DFT results

Calculations on Mg3Cd2S5 (space group R3m) with vdW-DF-C09 yield a computed minimum direct energy gap of 1.644 eV.